First-principles data

* NiSi2 in Fm-3m, Al migration by the vacancy mechanism, on Si's site, paired with a vacancy of Si: PBEsol on r²SCAN geometries (remark: the same calculation in r2SCAN missed its lab check; an upper bound) activation energy of diffusion at a fixed vacancy concentration 1.35 eV
* ZB ZnO containing hafnium dopants on 2.08% of cation sites and compensating cation vacancies at a site fraction of 2.08%, zero stress, one Zn46HfO48 special quasirandom structure (SQS): r²SCAN+rVV10 mean Bader charge of Zn 1.28 e, mean Bader charge of Hf 2.54 e, mean Bader charge of O -1.28 e
* hydroxylated monoclinic HfO2(-111) slab carrying 2.3 bridging and 2.3 terminal OH groups per square nanometer, band of the antisymmetric deformation of CH3 bonded to C (4 modes per cell) at the reacting site after the step O-H* + AlEt3 → O-AlEt2* + C2H6, supercell cross-section 1.3 nm²: r²SCAN+rVV10 (remark: such values missed their lab check in r2SCAN+rVV10; the product may have lower forms) harmonic wavenumber of the band's lowest mode 1464 cm-1, harmonic wavenumber of the band's highest mode 1499 cm-1
* diffusion of the Si self-interstitial along the coincidence interface of C54 TiSi2(001) with N-terminated TiN(111), matched at 7:19 surface cells, rotated by 4.2°, TiN strained by -3.1% and -3.6%, with a the shortest axis and c the longest: RPBE (remark: the same calculation in r2SCAN missed its lab check; an idealized interface) segregation energy from the same defect in bulk TiSi2 (negative if bound) -1.98 eV
* CO adsorbed on θ-CuAl2(101) (Al/Cu-terminated): RPBE//rev-vdW-DF2 (remark: the same calculation in rev-vdW-DF2 missed its lab check) adsorption energy (negative if bound) -0.06 eV, formation energy (against CH4(g), H2O(g) and H2(g)) 2.66 eV
* N at the transition state for diffusion into the ferromagnetic Co(0001) surface, adsorbed nitrogen at 10.5 atoms per nm² (5 per cell), only the most loosely bound atom going subsurface, between its most favorable sites on the surface and at most 2.15 Å below it: rev-vdW-DF2 largest displacement of a host atom (in the cell, from all its N atoms together) 0.39 Å, strain energy of the host lattice (in the cell, from all its N atoms together) 1.67 eV
* Si2Cl6 on Si-terminated tetragonal MoSi2(112) in the presence of preadsorbed iodine (4.8 × 10¹⁴ atoms/cm²), cell cross-section 1.24 nm^2: rev-vdW-DF2 net Bader charge on the adsorbate -0.03 e, work function change on adsorption 0.01 eV, highest harmonic wavenumber of the adsorbate 593 cm-1
* beta-gallium(III) oxide in C2/m, S–Zn complex (SO–ZnGa), charge 0, spin 1/2, on the Ga site with 4 O at a mean 1.84 Å and the O site with 3 Ga at a mean 1.91 Å, about Cs symmetry, nucleus: Ga with 5 O at 1.94 to 2.12 Å and 1 S at 2.32 Å, 2.32 Å from the atom with the most spin, mean of 2 alike: r²SCAN on HSE06 geometries (remark: this charge is never the stable one; the isotropic part lacks core polarization; in a test radical the isotropic part was over 25% off the all-electron value) isotropic ⁶⁹Ga hyperfine coupling a -54.0 MHz, axial ⁶⁹Ga hyperfine coupling b (A∥ = a + 2b) -1.14 MHz
* Zn interstitial in amorphous SiOCN with an H content of 11%, Fermi energy at midgap: r²SCAN+rVV10 on r²SCAN geometries (remark: not checked against measurements; the glass is a bond-switching model; no lower charge was tried) most stable charge state 0.00 e
* AlN (P63mc) with Tl on 2.78% of the Al sites (1.3×10²¹ cm⁻³), periodic array of neutral dopants, at the undoped r2SCAN lattice, no spin-orbit coupling: TASK on r²SCAN geometries (remark: not checked against measurements) band velocity relative to the undoped band's (corrected for the array's band folding, conduction band, at the level that one electron per dopant would reach) 0.93, spectral weight kept by the unfolded band (conduction band, at the level that one electron per dopant would reach) 85 %, share of the band on Tl (conduction band, at the level that one electron per dopant would reach) 6.2 %, share of the band on the replaced atom before doping (conduction band, at the level that one electron per dopant would reach) 1.8 %
* MgO (magnesium oxide), Fe replacing Mg (FeMg), charge +2, spin 2, about D4h symmetry, nucleus: Mg with 6 O at 2.06 to 2.14 Å, 3.01 Å from the atom with the most spin, mean of 4 alike: DFT-HSE06 quadrupole coupling eQVzz/h of ²⁵Mg -2.39 MHz, field-gradient asymmetry η 0.57, net spin on the atom (in its Voronoi cell) 0.002 electrons, net s spin on the atom (in its PAW sphere) 0.001 electrons
* Mo (molybdenum) in Im-3m, Cu_Mo + O_i defect complex, 108 atoms in the defect-free supercell: RPBE on rescaled r²SCAN geometries (remark: not checked against measurements; the interaction reaches far, so further shells and periodic images may matter; only an order of magnitude, with no vibrational entropy) log10 of the equilibrium pairing constant (the pairs' concentration over the product of the lone atoms', all per host atom, in dilute solution at 100 °C) 12.1, log10 of the equilibrium pairing constant (the pairs' concentration over the product of the lone atoms', all per host atom, in dilute solution at 400 °C) 6.8